Relaxed structures from a DFT study of interstitial Si near the interface of Si4O5N2 on Si(001)

They can include metastable forms and reference structures, such as a clean host or a free molecule. Learned potentials proposed many of the starting structures, and made any amorphous part.

A periodic cell (H12N44O108Si309, charge +2), relaxed in HSE06:
473
Lattice="11.5491 11.5491 0 -11.5491 11.5491 0 -0.5436 -0.5228 28.8671" pbc="T T T"
O -0.634 7.281 0.167
O -0.633 18.828 0.165
O 3.301 11.319 0.349
O -11.159 11.353 0.332
O 0.39 11.353 0.332
O -8.247 11.319 0.351
Si -1.25 11.418 0.523
Si 10.299 11.417 0.523
Si -2.25 3.83 0.576
O 5.152 6.03 0.617
Si -6.606 11.247 0.634
Si 4.942 11.248 0.632
Si -2.249 15.379 0.573
O 5.153 17.578 0.618
Si 2.195 3.562 0.664
Si -6.973 7.537 0.681
Si 4.575 7.538 0.679
Si 2.196 15.112 0.667
Si -6.368 14.837 0.833
Si 5.182 14.838 0.833
Si -2.075 7.444 1.002
Si 2.275 7.584 1.04
Si -2.074 18.993 1
Si 2.276 19.132 1.04
Si -9.705 11.351 1.139
Si 1.844 11.351 1.139
Si -1.985 13.337 1.83
Si 9.564 13.336 1.831
O -5.996 8.071 1.869
O 5.553 8.073 1.866
Si 1.795 5.524 2.041
Si -1.994 9.573 1.972
Si 9.556 9.573 1.971
Si 1.797 17.072 2.043
Si -6.066 13.008 2.14
Si 5.483 13.008 2.14
Si -6.082 16.784 2.053
Si 5.467 16.784 2.054
Si -2.17 5.513 2.23
Si -9.707 13.379 2.244
Si 1.843 13.378 2.244
Si -2.168 17.062 2.228
Si -6.015 9.664 2.301
Si 5.534 9.665 2.299
Si 1.816 9.422 2.395
Si 1.816 20.971 2.394
Si -3.968 13.27 3.269
Si 7.582 13.27 3.269
Si -0.191 1.86 3.421
Si -4.156 5.6 3.425
Si -0.148 5.558 3.433
Si -3.93 9.651 3.396
Si 7.618 9.651 3.395
Si -0.191 13.41 3.42
Si -4.155 17.149 3.423
Si -0.148 17.107 3.434
Si 3.647 5.562 3.518
Si -0.211 9.454 3.524
Si 3.648 17.111 3.52
Si -0.211 21.003 3.524
Si -7.849 13.274 3.639
Si 3.701 13.274 3.639
Si -7.861 9.568 3.75
Si 3.688 9.569 3.749
Si -4.05 7.609 4.707
Si 7.499 7.609 4.706
Si -4.052 15.197 4.741
Si 7.497 15.196 4.742
Si -0.194 7.496 4.816
Si -0.186 11.449 4.786
Si 11.364 11.449 4.787
Si -3.967 11.484 4.821
Si 7.582 11.483 4.821
Si -0.194 19.046 4.817
Si -0.171 3.705 4.865
Si 3.697 7.516 4.879
Si -7.85 15.236 4.921
Si 3.7 15.234 4.922
Si -0.171 15.253 4.865
Si 3.697 19.065 4.88
Si -7.909 11.45 5.058
Si 3.642 11.45 5.059
Si -2.142 7.532 6.136
Si -2.143 19.082 6.134
Si -2.133 3.702 6.165
Si 1.746 3.683 6.239
Si 1.734 7.534 6.186
Si -5.908 7.558 6.184
Si 5.64 7.557 6.184
Si -5.891 11.427 6.22
Si -2.072 11.445 6.191
Si 5.659 11.428 6.222
Si 9.477 11.445 6.19
Si -5.907 15.225 6.217
Si -2.134 15.248 6.164
Si 1.746 15.236 6.238
Si 5.643 15.221 6.219
Si 1.735 19.085 6.188
Si -9.884 11.436 6.256
Si 1.665 11.439 6.253
Si -5.903 5.629 7.548
Si -2.128 5.633 7.54
Si -5.934 9.484 7.548
Si -2.106 9.48 7.505
Si 1.709 9.478 7.529
Si 5.619 9.483 7.548
Si 9.448 9.48 7.503
Si -2.128 17.179 7.534
Si 1.709 21.026 7.534
Si 1.722 1.782 7.612
Si 1.745 5.63 7.576
Si -5.927 13.318 7.588
Si -2.094 13.34 7.571
Si 1.722 13.333 7.61
Si 5.625 13.316 7.596
Si 9.457 13.344 7.567
Si -5.904 17.181 7.551
Si 1.746 17.181 7.576
Si -4.017 5.631 8.939
Si -0.191 5.633 8.923
Si 3.693 5.633 8.914
Si -7.9 9.5 8.866
Si -4.011 9.493 8.9
Si -0.189 9.49 8.894
Si 3.646 9.5 8.861
Si 7.542 9.493 8.899
Si -7.871 13.302 8.915
Si -4.017 13.315 8.932
Si 3.674 13.309 8.918
Si 7.541 13.317 8.935
Si -4.014 17.18 8.936
Si -0.196 17.189 8.918
Si 3.699 17.19 8.909
Si -0.192 21.039 8.898
Si -0.186 1.78 8.954
Si -0.182 13.337 8.957
Si -7.892 7.602 10.248
Si 3.658 7.606 10.244
Si -0.173 -0.158 10.307
Si -4.023 3.689 10.269
Si -0.174 3.698 10.287
Si -4.031 7.584 10.264
Si -0.176 7.597 10.264
Si 7.546 7.583 10.261
Si -7.892 11.384 10.279
Si -4.04 11.396 10.302
Si -0.177 11.388 10.304
Si 3.66 11.381 10.276
Si 7.54 11.396 10.302
Si -7.863 15.226 10.253
Si -4.028 15.236 10.263
Si 3.688 15.236 10.251
Si -0.175 15.256 10.285
Si -0.172 19.142 10.265
Si -2.108 3.647 11.609
Si 1.772 3.646 11.621
Si -2.096 7.593 11.601
Si 5.59 7.643 11.575
Si -5.971 7.667 11.602
Si 5.577 11.424 11.63
Si -5.948 15.23 11.615
Si -2.114 15.21 11.601
Si 1.773 15.235 11.616
Si 5.602 15.247 11.615
Si 1.746 19.118 11.646
Si -2.083 19.162 11.62
Si 1.745 7.537 11.653
Si -9.786 11.379 11.681
Si -5.987 11.393 11.656
Si -2.105 11.428 11.653
Si 1.763 11.418 11.685
Si 9.46 11.4 11.677
Si -2.071 5.617 12.834
Si -6.011 5.702 12.836
Si 5.553 5.692 12.828
Si -2.063 17.172 12.832
Si -2.104 1.766 13.048
Si 1.76 5.569 12.952
Si -2.201 9.506 12.997
Si 5.711 9.532 13.023
Si -5.984 13.31 13.009
Si -2.121 13.331 13.038
Si 1.747 13.342 13.044
Si 5.579 13.325 13.004
Si 1.758 17.152 12.957
Si -9.749 9.466 13.075
Si -5.946 9.528 13.104
Si 1.794 9.469 13.063
Si 9.458 9.499 13.065
Si -9.802 13.303 13.054
Si -4.034 5.778 14.028
Si -4.028 17.331 14.027
Si -0.204 5.425 14.23
Si -0.211 17.001 14.24
Si 3.702 5.646 14.277
Si 3.699 17.233 14.297
Si -0.184 1.704 14.429
Si -0.262 9.448 14.351
Si -4.072 13.285 14.376
Si -0.191 13.312 14.4
Si 7.487 13.286 14.377
Si -7.873 13.351 14.426
Si 3.677 13.4 14.401
Si -0.15 20.973 14.397
Si -7.843 9.46 14.525
Si 3.835 9.469 14.489
Si -4.019 9.633 14.525
Si 7.577 9.635 14.522
Si -4.223 3.871 15.28
Si -4.217 15.422 15.275
Si -0.156 7.354 15.518
Si -0.12 18.917 15.529
Si -4.027 7.543 15.575
Si -4.001 19.097 15.575
Si 3.621 3.797 15.733
Si 3.605 15.374 15.74
Si -0.286 3.607 15.823
Si 1.764 9.311 15.822
Si -11.735 11.317 15.808
Si -7.823 11.448 15.816
Si -0.239 11.382 15.784
Si 3.76 11.499 15.797
Si -0.272 15.186 15.832
Si 3.787 7.42 15.86
Si -7.808 7.472 15.869
Si -3.947 11.551 16.056
Si 7.626 11.551 16.053
Si -2.49 15.416 16.748
Si -2.495 3.869 16.752
Si -2.095 7.087 16.797
Si -5.923 15.986 16.791
Si 5.618 15.998 16.791
Si -2.053 18.629 16.779
Si 1.692 6.808 16.939
Si 1.694 18.431 16.924
Si 1.698 4.295 17.045
Si -5.767 6.798 16.951
Si 5.836 6.784 16.961
Si -9.807 11.739 17.024
Si 1.732 11.769 17.013
H -9.829 13.24 17.004
H 1.733 13.273 16.964
Si 1.699 15.927 17.061
Si -5.989 11.514 17.32
Si 5.594 11.514 17.325
N -2.25 5.434 17.419
N -2.26 16.979 17.418
Si -1.909 11.522 17.494
Si 9.684 11.511 17.48
O -3.259 2.763 17.767
O -3.261 14.3 17.753
O -6.193 10.117 18.209
O 5.345 10.11 18.187
O 1.388 19.388 18.226
O 1.397 7.751 18.252
O -5.511 15.496 18.331
O 6.028 15.495 18.331
N -1.784 7.641 18.414
O -2.08 10.224 18.442
O 9.46 10.23 18.444
N -5.912 12.9 18.424
N 5.64 12.894 18.425
N -1.789 19.186 18.41
O -1.309 1.115 18.534
O 1.979 3.703 18.546
O -5.237 6.973 18.495
O 6.308 6.971 18.511
O -1.314 12.663 18.534
O 1.98 15.246 18.533
Si -4.654 14.141 18.6
Si 6.893 14.149 18.604
Si -1.844 6.014 18.962
Si -1.85 17.563 18.956
Si -2.172 8.941 19.428
Si -9.706 11.498 19.364
Si 1.84 11.492 19.369
Si -2.163 20.491 19.421
O -0.408 5.466 19.465
O 3.415 8.666 19.538
Si 4.425 9.94 19.543
O -0.419 17.004 19.463
O -8.13 8.67 19.56
Si -7.124 9.945 19.556
N -7.991 11.45 19.606
N 3.553 11.445 19.587
Si 1.817 8.353 19.7
Si 1.814 19.921 19.686
Si -7.015 12.873 19.796
Si 4.532 12.871 19.794
N 1.042 1.488 19.944
Si -4.408 7.064 19.891
N 1.044 13.028 19.927
Si -4.398 18.616 19.904
Si -0.684 1.315 20.042
Si 1.919 3.034 20.036
N -3.754 8.67 20.019
N 7.801 8.672 20.018
N -10.357 9.989 20.047
N 1.186 9.975 20.028
Si -0.682 12.862 20.041
Si 1.921 14.591 20.021
N -3.059 5.932 20.132
O -4.139 13.852 20.092
O 7.394 13.859 20.1
N -3.059 17.48 20.134
N -8.072 14.071 20.573
N 3.474 14.066 20.566
O 1.363 7.103 20.701
O -1.17 9.022 20.749
O 1.361 18.65 20.673
O -1.167 20.576 20.746
Si 0.442 5.704 20.834
O -6.139 9.711 20.811
O 5.409 9.708 20.794
O -3.994 11.244 20.822
O 7.548 11.246 20.82
Si 0.443 17.258 20.821
O -1.408 2.481 20.906
H -5.418 6.834 20.925
H 6.135 6.843 20.934
O -0.93 11.525 20.895
O 10.613 11.53 20.901
O -1.396 14.027 20.909
O 1.32 4.295 20.963
O 1.319 15.843 20.954
Si -4.54 9.743 21.083
Si 7.011 9.743 21.079
Si -0.092 10.181 21.179
Si -4.502 12.734 21.234
Si 7.04 12.734 21.236
Si -0.092 21.737 21.182
N -6.182 12.717 21.335
N 5.358 12.706 21.334
Si -2.537 5.65 21.746
Si -2.53 17.201 21.745
N -0.802 5.88 22.038
N -0.796 17.432 22.034
H -8.639 12.061 22.084
H 2.898 12.062 22.077
Si -7.668 13.157 22.08
Si 3.874 13.155 22.076
O -2.915 4.154 22.215
O -2.908 15.704 22.213
Si -2.3 2.667 22.275
Si -2.294 14.218 22.275
O -3.56 13.211 22.451
O 7.979 13.212 22.454
O -3.471 6.696 22.553
O -4.244 9.262 22.608
O 7.296 9.262 22.605
O -3.467 18.246 22.552
O -11 10.368 22.666
O 0.564 10.362 22.655
Si -4.335 7.812 23.329
Si 7.213 7.811 23.327
O -5.92 7.43 23.376
O 5.629 7.426 23.375
O -1.392 2.434 23.576
O -7.592 13.588 23.646
O 3.951 13.586 23.642
O -1.387 13.987 23.578
Si -0.597 6.166 23.733
H 1.234 16.265 23.745
Si -0.593 17.718 23.729
H 1.22 4.703 23.753
O -0.753 7.746 24.091
O -0.751 19.297 24.09
Si -10.54 10.888 24.165
Si 1.011 10.884 24.159
N 0.846 5.454 24.316
O -8.322 8.085 24.35
O 3.228 8.084 24.346
N 0.848 17.004 24.316
H -4.478 4.372 24.357
O -1.924 5.542 24.444
O -9.04 11.495 24.365
O 2.51 11.493 24.363
H -4.478 15.922 24.354
O -1.921 17.094 24.44
O 0.043 0.544 24.616
O 0.04 12.087 24.602
Si -6.844 7.51 24.704
Si 4.706 7.508 24.703
N -3.729 7.749 24.927
Si -7.965 12.588 24.92
Si 3.584 12.588 24.919
N -3.729 19.298 24.925
Si -1.066 1.657 24.954
Si -1.063 13.204 24.952
N 0.881 9.481 25.122
N 0.882 21.032 25.128
N -4.442 4.952 25.181
N -4.441 16.502 25.179
Si -3.173 6.09 25.323
Si -3.172 17.64 25.32
O -6.941 6.027 25.386
O 4.608 6.026 25.385
Si -0.64 8.754 25.363
O -6.641 11.81 25.428
O 4.909 11.81 25.425
Si -0.639 20.304 25.364
Si 2.195 8.492 25.549
O -1.762 9.905 25.468
O 9.786 9.904 25.469
Si -9.354 8.493 25.553
O -2.334 12.459 25.618
O 9.212 12.459 25.62
N -6.177 8.617 25.84
N 5.371 8.617 25.837
O -0.542 2.77 25.988
Si 1.341 5.54 25.97
Si -4.497 8.832 26.049
Si 7.051 8.832 26.047
N -4.281 10.553 26.043
N 7.267 10.553 26.042
O -0.531 14.311 25.989
Si 1.342 17.089 25.969
O -8.506 13.507 26.133
O 3.043 13.507 26.132
Si -5.813 5.146 26.181
O 1.802 7.067 26.213
Si -5.812 16.694 26.18
O 1.802 18.616 26.215
Si -2.651 11.011 26.269
Si 8.897 11.011 26.269
O 2.471 4.464 26.395
O 2.471 16.013 26.395
O -0.65 7.909 26.734
O -8.597 9.361 26.672
O 2.951 9.362 26.667
Si -5.628 11.465 26.665
Si 5.92 11.464 26.663
O -0.65 19.457 26.734
N -6.452 15.227 26.808
N 5.097 15.227 26.809
N -2.675 6.165 26.942
N -2.674 17.714 26.939
N -0.002 5.245 27.012
Si -8.146 14.84 27.019
Si 3.403 14.84 27.019
N -0.003 16.792 27.009
Si -7.102 9.096 27.192
Si 4.446 9.096 27.189
O -5.082 12.846 27.312
O 6.465 12.846 27.311
Si -0.404 3.607 27.356
O -5.247 6.03 27.431
Si -1.087 6.507 27.431
Si -0.402 15.154 27.355
O -5.247 17.578 27.43
Si -1.086 18.055 27.429
O -4.095 8.379 27.56
O 7.453 8.378 27.558
Si -3.916 6.796 27.949
N -6.46 10.537 27.894
N 5.087 10.537 27.891
O -2.329 11.014 27.861
O 9.219 11.014 27.862
Si -5.481 14.299 27.941
Si 6.068 14.299 27.94
Si -3.915 18.345 27.947
O 0.706 2.837 28.227
O 0.706 14.388 28.231
O -1.678 3.583 28.315
O -7.174 7.899 28.256
O 4.371 7.898 28.252
O -1.681 15.127 28.307
O -4.13 3.423 28.511
H 1.215 7.294 28.549
O -4.132 14.974 28.513
H 1.216 18.839 28.549
N -8.367 14.543 28.734
N 3.183 14.543 28.734

A periodic cell (H12N44O108Si309, charge +1, net moment 1 μB), relaxed in HSE06:
473
Lattice="11.5491 11.5491 0 -11.5491 11.5491 0 -0.5436 -0.5228 28.8671" pbc="T T T"
O -0.636 7.284 0.165
O -0.635 18.829 0.164
O -8.249 11.32 0.348
O 3.298 11.319 0.346
O -11.16 11.354 0.33
O 0.389 11.354 0.33
Si -1.252 11.418 0.522
Si 10.298 11.418 0.523
Si -2.251 3.83 0.574
O 5.146 6.03 0.613
Si -6.608 11.248 0.634
Si 4.939 11.248 0.632
Si -2.249 15.379 0.57
O 5.147 17.579 0.615
Si 2.194 3.564 0.665
Si -6.977 7.538 0.678
Si 4.571 7.539 0.676
Si 2.195 15.113 0.667
Si -6.37 14.838 0.832
Si 5.18 14.838 0.832
Si -2.077 7.446 1.002
Si 2.272 7.585 1.04
Si -2.075 18.994 1.001
Si 2.272 19.135 1.04
Si -9.706 11.352 1.139
Si 1.842 11.352 1.139
Si -1.986 13.337 1.829
Si 9.563 13.337 1.83
O -5.998 8.073 1.864
O 5.553 8.074 1.86
Si 1.794 5.524 2.042
Si -1.996 9.575 1.972
Si 9.555 9.574 1.972
Si -6.084 16.786 2.05
Si 1.795 17.074 2.043
Si -6.068 13.009 2.139
Si 5.481 13.008 2.138
Si 5.465 16.786 2.052
Si -2.17 5.514 2.227
Si -9.708 13.38 2.244
Si 1.841 13.38 2.245
Si -2.168 17.062 2.225
Si -6.018 9.665 2.301
Si 5.532 9.665 2.298
Si 1.814 9.424 2.395
Si 1.815 20.973 2.396
Si -3.97 13.271 3.266
Si 7.579 13.269 3.266
Si -0.192 1.86 3.422
Si -4.157 5.601 3.421
Si -0.15 5.557 3.434
Si -3.934 9.651 3.395
Si 7.617 9.651 3.394
Si -0.193 13.411 3.421
Si -0.149 17.108 3.435
Si -4.157 17.151 3.418
Si 3.647 5.561 3.518
Si -0.213 9.455 3.525
Si 3.647 17.111 3.52
Si -0.212 21.003 3.526
Si -7.85 13.273 3.639
Si 3.7 13.275 3.639
Si 3.687 9.568 3.749
Si -7.862 9.568 3.751
Si -4.053 7.608 4.705
Si 7.498 7.609 4.704
Si -4.056 15.199 4.734
Si 7.495 15.196 4.735
Si -0.197 7.496 4.816
Si 11.363 11.449 4.79
Si -3.971 11.485 4.819
Si -0.189 11.451 4.787
Si 7.582 11.484 4.819
Si -0.195 19.046 4.819
Si -0.173 3.704 4.866
Si 3.696 7.515 4.879
Si -7.851 15.235 4.922
Si 3.699 15.236 4.923
Si -0.174 15.254 4.866
Si 3.696 19.065 4.882
Si -7.909 11.45 5.06
Si 3.641 11.451 5.058
Si -2.147 7.531 6.134
Si -2.145 19.083 6.136
Si -2.14 3.697 6.161
Si 1.745 3.683 6.239
Si 1.733 7.534 6.186
Si -5.909 7.558 6.186
Si 5.64 7.557 6.182
Si -5.892 11.428 6.224
Si -2.077 11.447 6.19
Si 5.659 11.429 6.22
Si 9.475 11.445 6.193
Si -5.905 15.222 6.216
Si 1.745 15.236 6.238
Si 5.645 15.225 6.217
Si -2.142 15.254 6.16
Si 1.734 19.085 6.19
Si -9.884 11.437 6.258
Si 1.664 11.439 6.253
Si -2.137 5.627 7.533
Si -2.112 9.48 7.5
Si 1.705 9.477 7.528
Si 5.619 9.484 7.545
Si 9.444 9.48 7.507
Si -5.901 17.178 7.548
Si -2.133 17.182 7.539
Si 1.709 21.026 7.536
Si 1.722 1.783 7.615
Si -5.901 5.63 7.552
Si 1.743 5.63 7.576
Si -5.932 9.484 7.552
Si -5.926 13.318 7.594
Si -2.106 13.349 7.563
Si 1.72 13.333 7.61
Si 5.628 13.32 7.59
Si 9.453 13.343 7.571
Si 1.744 17.18 7.579
Si -4.016 5.635 8.946
Si -0.203 5.628 8.911
Si 3.699 5.633 8.907
Si -7.9 9.499 8.867
Si -4.011 9.492 8.906
Si -0.2 9.49 8.887
Si 3.648 9.501 8.855
Si 7.537 9.493 8.903
Si -7.871 13.304 8.92
Si -4.017 13.312 8.942
Si -0.196 13.343 8.942
Si 3.68 13.311 8.91
Si 7.536 13.314 8.942
Si -4.019 17.184 8.945
Si -0.198 17.189 8.92
Si 3.698 17.188 8.912
Si -0.193 21.039 8.9
Si -0.187 1.782 8.958
Si -0.196 7.586 10.244
Si 3.657 7.602 10.234
Si -0.174 -0.158 10.308
Si -4.023 3.688 10.272
Si -0.176 3.7 10.289
Si -7.889 7.602 10.25
Si -4.019 7.587 10.277
Si 7.534 7.589 10.274
Si -7.889 11.384 10.281
Si -4.028 11.392 10.315
Si -0.199 11.401 10.281
Si 3.659 11.387 10.264
Si 7.53 11.392 10.312
Si -7.864 15.231 10.256
Si -4.03 15.238 10.27
Si 3.686 15.232 10.252
Si -0.179 15.255 10.283
Si -0.174 19.143 10.267
Si -2.108 3.652 11.614
Si 1.771 3.662 11.627
Si 1.729 7.548 11.603
Si -2.089 7.614 11.623
Si -5.967 7.667 11.603
Si 5.576 7.659 11.594
Si 1.743 11.41 11.631
Si 5.564 11.409 11.645
Si -5.953 15.237 11.623
Si -2.114 15.203 11.605
Si 1.769 15.225 11.618
Si 5.6 15.244 11.617
Si 1.747 19.117 11.647
Si -2.086 19.163 11.622
Si -9.785 11.381 11.681
Si -5.983 11.39 11.657
Si -2.097 11.4 11.675
Si 9.457 11.398 11.678
Si -2.065 5.623 12.836
Si -6.01 5.701 12.836
Si 5.543 5.702 12.838
Si -2.064 17.171 12.83
Si 1.741 5.599 12.944
Si -2.104 1.765 13.048
Si 1.748 9.475 12.976
Si -5.981 13.311 13.008
Si -2.113 13.32 13.039
Si 1.727 13.316 13.027
Si 5.576 13.318 13.006
Si 1.756 17.146 12.954
Si 1.748 1.76 13.05
Si -9.743 9.467 13.075
Si -5.931 9.527 13.108
Si -2.102 9.502 13.07
Si 5.684 9.536 13.082
Si 9.458 9.499 13.07
Si -4.032 5.779 14.027
Si -4.028 17.329 14.027
Si -0.211 5.446 14.248
Si -0.211 17.002 14.239
Si 3.682 5.676 14.28
Si 3.697 17.229 14.295
Si -0.182 1.704 14.427
Si -0.137 9.433 14.397
Si 3.682 9.482 14.37
Si -4.067 13.277 14.373
Si -0.192 13.29 14.417
Si 7.486 13.282 14.38
Si -7.871 13.359 14.422
Si 3.66 13.393 14.385
Si -0.145 20.973 14.397
Si -7.834 9.462 14.522
Si -3.991 9.627 14.511
Si 7.582 9.633 14.531
Si -4.215 3.87 15.279
Si -4.211 15.415 15.272
Si -0.118 7.372 15.534
Si -0.113 18.917 15.527
Si -4.013 7.542 15.576
Si -3.993 19.092 15.577
Si 3.618 3.809 15.726
Si 3.604 15.368 15.736
Si -0.278 3.606 15.817
Si -11.729 11.316 15.806
Si -0.185 11.351 15.787
Si -7.814 11.453 15.812
Si 3.755 11.508 15.819
Si -0.266 15.183 15.822
Si 3.78 7.426 15.918
Si -7.802 7.472 15.864
Si -3.929 11.539 16.052
Si 7.632 11.547 16.06
Si 2.332 9.393 16.352
Si -2.482 15.413 16.745
Si -2.485 3.864 16.751
Si -2.065 7.076 16.776
Si -5.918 15.986 16.783
Si 5.622 15.994 16.784
Si -2.046 18.625 16.777
Si -5.758 6.796 16.942
Si 1.701 18.429 16.921
Si 1.703 4.29 17.049
Si 1.656 6.764 16.957
Si 5.843 6.781 16.961
Si -9.8 11.737 17.021
Si 1.724 11.864 17.029
H -9.825 13.238 17.007
H 1.702 13.366 16.982
Si 1.7 15.927 17.061
Si -5.974 11.511 17.313
Si 5.602 11.504 17.33
N -2.241 5.426 17.421
N -2.253 16.975 17.419
Si -1.871 11.518 17.472
Si 9.691 11.509 17.479
O -3.255 2.757 17.766
O -3.254 14.303 17.757
O -6.192 10.116 18.204
O 5.369 10.109 18.213
O 1.394 19.384 18.226
O 1.399 7.657 18.315
O -5.513 15.49 18.325
O 6.031 15.491 18.327
N -1.783 7.638 18.405
O -2.07 10.232 18.438
O 9.472 10.227 18.446
N -5.905 12.894 18.425
N 5.646 12.89 18.428
N -1.783 19.182 18.411
O -1.305 1.111 18.537
O 1.984 3.687 18.548
O -5.242 6.97 18.493
O 6.317 6.964 18.513
O -1.298 12.665 18.529
O 1.981 15.267 18.546
Si -4.65 14.14 18.596
Si 6.897 14.147 18.601
Si -1.84 6.017 18.958
Si -1.845 17.559 18.956
Si -2.163 8.943 19.412
Si -9.702 11.496 19.361
Si 1.848 11.501 19.359
Si -2.157 20.488 19.42
O -0.408 5.471 19.478
O -0.415 17.001 19.468
O 3.424 8.649 19.58
O -8.126 8.669 19.564
Si -7.119 9.944 19.552
Si 4.428 9.931 19.554
N -7.988 11.448 19.608
N 3.561 11.437 19.598
Si 1.824 8.336 19.723
Si 1.818 19.92 19.685
Si -7.01 12.87 19.794
Si 4.538 12.865 19.793
Si -4.403 7.069 19.881
N 1.049 13.039 19.945
Si -4.392 18.615 19.903
Si -0.68 1.311 20.044
N 1.045 1.482 19.951
Si 1.921 3.03 20.038
N -3.747 8.674 20.009
N 7.808 8.671 20.02
N -10.354 9.988 20.046
N 1.192 9.972 20.015
Si -0.677 12.866 20.036
Si 1.925 14.595 20.026
N -3.057 5.935 20.13
O -4.141 13.856 20.094
O 7.397 13.86 20.101
N -3.054 17.479 20.136
N -8.068 14.067 20.576
N 3.481 14.066 20.565
O -1.166 9.023 20.74
O 1.363 18.653 20.676
O -1.162 20.572 20.748
Si 0.444 5.704 20.846
O 1.361 7.108 20.756
O -6.133 9.712 20.806
O 5.414 9.704 20.808
O -3.988 11.245 20.824
O 7.553 11.245 20.82
Si 0.448 17.258 20.823
O -1.404 2.478 20.908
H -5.408 6.845 20.923
H 6.145 6.844 20.938
O -0.924 11.528 20.893
O 10.615 11.528 20.907
O -1.399 14.028 20.907
O 1.322 4.293 20.968
O 1.327 15.848 20.967
Si -4.533 9.742 21.075
Si 7.016 9.742 21.078
Si -0.086 10.181 21.164
Si -4.5 12.735 21.232
Si 7.043 12.733 21.234
Si -0.088 21.734 21.18
N -6.179 12.713 21.336
N 5.362 12.704 21.337
Si -2.54 5.646 21.741
Si -2.527 17.2 21.744
N -0.808 5.87 22.044
N -0.793 17.432 22.037
H -8.635 12.055 22.087
H 2.901 12.063 22.079
Si -7.665 13.153 22.077
Si 3.877 13.155 22.073
O -2.919 4.15 22.214
O -2.905 15.705 22.218
Si -2.3 2.666 22.272
Si -2.294 14.217 22.271
O -3.561 13.213 22.452
O 7.983 13.208 22.454
O -3.472 6.684 22.561
O -4.24 9.257 22.602
O 7.307 9.262 22.607
O 0.568 10.358 22.645
O -3.461 18.242 22.56
O -10.996 10.363 22.667
Si -4.336 7.809 23.324
Si 7.219 7.811 23.326
O -5.923 7.431 23.375
O 5.633 7.428 23.374
O -1.394 2.437 23.577
O -7.592 13.586 23.645
O 3.952 13.587 23.641
O -1.387 13.987 23.576
Si -0.602 6.162 23.734
H 1.243 16.278 23.742
Si -0.592 17.72 23.73
H 1.22 4.706 23.752
O -0.76 7.743 24.091
Si 1.011 10.881 24.148
O -0.754 19.299 24.089
Si -10.541 10.886 24.163
N 0.844 5.455 24.317
O 3.228 8.082 24.344
N 0.851 17.01 24.316
H -4.477 4.372 24.357
O -8.325 8.085 24.351
O -9.042 11.495 24.369
O 2.508 11.492 24.361
H -4.473 15.92 24.354
O -1.915 17.094 24.45
O -1.923 5.536 24.455
O 0.041 0.543 24.613
O 0.039 12.083 24.597
Si -6.845 7.511 24.703
Si 4.707 7.509 24.7
N -3.732 7.749 24.925
Si -7.966 12.589 24.918
Si 3.582 12.588 24.915
Si -1.061 13.202 24.947
N -3.728 19.299 24.927
Si -1.066 1.658 24.951
N 0.88 9.478 25.115
N 0.88 21.032 25.13
N -4.444 4.953 25.182
N -4.44 16.502 25.178
Si -3.176 6.091 25.323
Si -3.171 17.641 25.32
O -6.943 6.029 25.387
O 4.609 6.026 25.383
Si -0.642 8.753 25.36
O -6.642 11.81 25.428
O 4.906 11.81 25.424
Si -0.641 20.304 25.363
Si 2.194 8.491 25.545
O -1.764 9.904 25.468
O 9.784 9.905 25.47
Si -9.356 8.494 25.554
O -2.332 12.459 25.617
O 9.212 12.46 25.62
N -6.18 8.619 25.837
N 5.37 8.617 25.836
O -0.539 2.768 25.987
Si 1.339 5.541 25.969
Si -4.499 8.833 26.046
Si 7.05 8.832 26.046
N -4.282 10.554 26.042
N 7.266 10.553 26.042
O -0.528 14.307 25.986
Si 1.341 17.091 25.97
O -8.507 13.509 26.132
O 3.041 13.507 26.13
Si -5.815 5.147 26.182
O 1.803 7.068 26.213
Si -5.811 16.695 26.179
O 1.803 18.617 26.221
Si -2.652 11.011 26.268
Si 8.895 11.012 26.269
O 2.47 4.466 26.394
O 2.47 16.014 26.394
O -0.65 7.909 26.732
O -8.598 9.364 26.671
O 2.95 9.364 26.662
Si -5.629 11.465 26.665
Si 5.918 11.465 26.662
O -0.653 19.455 26.732
N -6.453 15.227 26.807
N 5.094 15.228 26.808
N -2.678 6.168 26.942
N -2.677 17.714 26.941
N -0.004 5.246 27.011
Si -8.147 14.842 27.018
Si 3.401 14.84 27.018
N -0.005 16.792 27.007
Si -7.103 9.098 27.19
Si 4.443 9.097 27.186
O -5.083 12.847 27.311
O 6.462 12.846 27.31
Si -0.405 3.607 27.354
O -5.249 6.031 27.431
Si -1.089 6.509 27.43
Si -0.403 15.152 27.351
O -5.248 17.579 27.429
Si -1.088 18.054 27.428
O -4.1 8.381 27.558
O 7.45 8.38 27.558
Si -3.919 6.799 27.949
N -6.461 10.537 27.893
N 5.084 10.537 27.889
O -2.331 11.014 27.86
O 9.217 11.015 27.862
Si -5.483 14.3 27.94
Si 6.065 14.299 27.94
Si -3.917 18.346 27.948
O 0.704 2.839 28.228
O 4.366 7.898 28.248
O 0.705 14.388 28.23
O -1.681 3.582 28.309
O -7.177 7.898 28.251
O -1.683 15.124 28.3
O -4.132 3.423 28.509
H 1.213 7.295 28.549
O -4.133 14.975 28.511
H 1.212 18.843 28.55
N -8.368 14.544 28.732
N 3.181 14.542 28.733
